Simulation summary

PBEsol on HSE06 geometries predicts that a complex of an arsenic atom occupying a germanium lattice site and a nitrogen atom occupying an oxygen lattice site in rutile germanium(IV) oxide (charge +1, spin 1/2, about Cs symmetry, nucleus: Ge with 5 O at 1.86 to 1.88 Å and 1 N at 1.97 Å, 1.97 Å from the atom with the most spin) has a ⁷³Ge NQCC (eQV_zz/h) of -11.3 MHz and a spin density integrated over the atom's Voronoi cell of -0.006 electrons.